When AlB2N3 (Cmcm) (under 2 GPa) is calculated with rev-vdW-DF2, the calculated bandgap is 2.7 eV.
We ran MACE-MPA-0 (machine-learned potential) on PtNi (P2) (under uniaxial strain of +1.6% in the [001] direction) and found that its E_strain is 2.323 meV per atom and its uniaxial stress (tension positive) is 3.408 GPa.
When a freestanding sheet of ReMoS4 is calculated with DFT-PBE, the mean density of states in a window of roughly ±0.2 eV centred on EF is 0.545 states/eV per atom.
We ran PBEsol+D3 on ZnMgCa2N2I2 (Cmm2) and found that its mean atomic volume is 24 Å³/atom.
When ordered GaSe0.75S0.25 (P3m1) is calculated with PBE+D3(BJ), the unit-cell edge length a is 3.737 Å, the c is 15.73 Å, the theoretical density is 4.781 g/cm3, the mean nearest-neighbour distance is 2.444 Å, the minimum first-shell distance around Ga is 2.394 Å and the maximum distance from Ga to its first-shell neighbors is 2.472 Å.
When Pd3Ru (Pm-3m) is calculated with DFT-PBEsol, the mean atomic volume is 14 Å³/atom.
When Zr2LaKSe6 (P4/mmm) (under 4.5 GPa) is calculated with DFT-r2SCAN, the mean atomic volume is 27 Å³/atom.
We ran optB88-vdW on MoReS3Se (P3m1) and found that its mean atomic volume is 19 Å³/atom.